Calculated properties

At the DFT (r2SCAN) level, ZnIn9Bi2 [P4/mmm] shows a shortest In–In bond length of 3.10 Å, a Zn–In nearest-neighbor distance of 3.10 Å and an In–Bi nearest-neighbor distance of 3.25 Å.
At the r2SCAN+rVV10 level, AgAuAl2Te4 [I-4, No. 82] shows an Al–Te nearest-neighbor distance of 2.63 Å, an Au–Te nearest-neighbor distance of 2.74 Å and an Ag–Te nearest-neighbor distance of 2.76 Å.
At the DFT (r2SCAN) level, La3Cu4As4O2 [I4/mmm, No. 139] shows a La–O nearest-neighbor distance of 2.38 Å, a Cu–As nearest-neighbor distance of 2.42 Å and a La–As nearest-neighbor distance of 3.18 Å.
According to DFT (r2SCAN), AgNpTiO6 [P-31c, No. 163] has a Ti–O nearest-neighbor distance of 1.96 Å, a Np–O nearest-neighbor distance of 2.02 Å and an Ag–O nearest-neighbor distance of 2.42 Å.
At the r2SCAN+rVV10 level, Na2HgSnCl6 [R3] shows a Hg–Cl nearest-neighbor distance of 2.62 Å, a Na–Cl nearest-neighbor distance of 2.73 Å and a Sn–Cl nearest-neighbor distance of 2.75 Å.
At the DFT (r2SCAN) level, Co5Ge3 [Cmcm] shows a Co–Ge nearest-neighbor distance of 2.29 Å and a shortest Co–Co bond length of 2.39 Å.
At the DFT (r2SCAN) level, Ta4Nb4W [I4/mmm, No. 139] shows a Ta–W nearest-neighbor distance of 2.80 Å and a shortest Nb–Nb bond length of 2.83 Å.
According to DFT (r2SCAN), Mg2Rh [I4/mmm, No. 139] has a Mg–Rh nearest-neighbor distance of 2.67 Å.
According to DFT (r2SCAN), MgAg6Al [P-6m2] has a shortest Ag–Ag bond length of 2.85 Å, an Ag–Al nearest-neighbor distance of 2.88 Å and a Mg–Ag nearest-neighbor distance of 2.88 Å.
At the DFT (r2SCAN) level, La2Pd2GeBi [P-6m2] shows a Pd–Bi nearest-neighbor distance of 2.62 Å, a Pd–Ge nearest-neighbor distance of 2.62 Å and a La–Ge nearest-neighbor distance of 3.27 Å.
At the DFT (r2SCAN) level, YMgPd6 [P4/mmm, No. 123] shows a Mg–Pd nearest-neighbor distance of 2.77 Å, a shortest Pd–Pd bond length of 2.77 Å and an Y–Pd nearest-neighbor distance of 2.86 Å.
According to r2SCAN+rVV10, Rb4I2BrCl [P2/m, No. 10] has a Rb–Cl nearest-neighbor distance of 3.36 Å, a Rb–Br nearest-neighbor distance of 3.42 Å and a Rb–I nearest-neighbor distance of 3.59 Å.
According to DFT (r2SCAN), La2Rh2Zn [C2/c, No. 15] has a Rh–Zn nearest-neighbor distance of 2.61 Å and a La–Rh nearest-neighbor distance of 2.88 Å.
At the DFT (r2SCAN) level, Ce(IO3)2F2 [Pna2_1, No. 33] shows an I–O nearest-neighbor distance of 1.79 Å and a Ce–F nearest-neighbor distance of 2.13 Å.
According to DFT (r2SCAN), BaCa4Au2 [P2_1/m, No. 11] has a Ca–Au nearest-neighbor distance of 3.02 Å and a Ba–Au nearest-neighbor distance of 3.26 Å.
At the DFT (r2SCAN) level, Li2SbAsS4 [Imma, No. 74] shows an As–S nearest-neighbor distance of 2.62 Å, a Li–S nearest-neighbor distance of 2.62 Å and a Sb–S nearest-neighbor distance of 2.73 Å.
At the DFT (r2SCAN) level, HfZrCu4Al2 [P-6m2, No. 187] shows a Cu–Al nearest-neighbor distance of 2.51 Å, a Hf–Cu nearest-neighbor distance of 2.68 Å and a Zr–Cu nearest-neighbor distance of 2.71 Å.
According to DFT (r2SCAN), TaFe2Al5 [I4/mmm, No. 139] has a Fe–Al nearest-neighbor distance of 2.51 Å and a Ta–Al nearest-neighbor distance of 2.75 Å.
According to DFT (r2SCAN), Pr2TmCuS5 [Cmc21] has a Cu–S nearest-neighbor distance of 2.26 Å, a Tm–S nearest-neighbor distance of 2.59 Å and a Pr–S nearest-neighbor distance of 2.87 Å.
According to r2SCAN+rVV10, C15H10Br2O [P-1, No. 2] has a H–O nearest-neighbor distance of 0.97 Å, a C–H nearest-neighbor distance of 1.07 Å, a shortest C–C bond length of 1.20 Å, a C–O nearest-neighbor distance of 1.43 Å and a C–Br nearest-neighbor distance of 1.90 Å.
At the DFT (r2SCAN) level, K2PdBrF3 [Amm2, No. 38] shows a Pd–F nearest-neighbor distance of 1.98 Å, a Pd–Br nearest-neighbor distance of 2.39 Å and a K–F nearest-neighbor distance of 2.68 Å.
According to r2SCAN+rVV10, C10H5BrCl2N2 [P2_1, No. 4] has a C–H nearest-neighbor distance of 1.08 Å, a C–N nearest-neighbor distance of 1.32 Å, a shortest C–C bond length of 1.38 Å, a C–Cl nearest-neighbor distance of 1.73 Å and a C–Br nearest-neighbor distance of 1.88 Å.
At the DFT (r2SCAN) level, ScPd3In2 [P4/mmm, No. 123] shows a Sc–Pd nearest-neighbor distance of 2.82 Å and a Pd–In nearest-neighbor distance of 2.84 Å.
At the DFT (r2SCAN) level, ScTc2O8Cl [P-3m1, No. 164] shows a Tc–O nearest-neighbor distance of 1.69 Å, a Sc–O nearest-neighbor distance of 2.23 Å and a Sc–Cl nearest-neighbor distance of 2.66 Å.
According to DFT (r2SCAN), Rb2UPuO6 [Fm-3m, No. 225] has a U–O nearest-neighbor distance of 2.09 Å, a Pu–O nearest-neighbor distance of 2.24 Å and a Rb–O nearest-neighbor distance of 3.07 Å.
According to DFT (r2SCAN), Ti4Ir5Cu [P4/mmm, No. 123] has a Ti–Ir nearest-neighbor distance of 2.58 Å and an Ir–Cu nearest-neighbor distance of 2.64 Å.
According to r2SCAN+rVV10, SbBO3 [P2_1/c, No. 14] has a B–O nearest-neighbor distance of 1.37 Å and a Sb–O nearest-neighbor distance of 2.00 Å.
According to DFT (r2SCAN), Zr2Mo3Si4 [P2_1/c, No. 14] has a shortest Si–Si bond length of 2.46 Å, a Mo–Si nearest-neighbor distance of 2.48 Å and a Zr–Si nearest-neighbor distance of 2.72 Å.
At the DFT (r2SCAN) level, Sc8Sb [I4/mmm, No. 139] shows a Sc–Sb nearest-neighbor distance of 3.15 Å and a shortest Sc–Sc bond length of 3.17 Å.
At the r2SCAN+rVV10 level, FrY5S8 [C2/m, No. 12] shows an Y–S nearest-neighbor distance of 2.65 Å and a Fr–S nearest-neighbor distance of 3.68 Å.
According to DFT (r2SCAN), Li3Pa3HfSe8 [R-3m] has a Hf–Se nearest-neighbor distance of 2.71 Å, a Li–Se nearest-neighbor distance of 2.77 Å and a Pa–Se nearest-neighbor distance of 2.90 Å.
According to r2SCAN+rVV10, SiSe2 [Cmc21] has a Si–Se nearest-neighbor distance of 2.26 Å.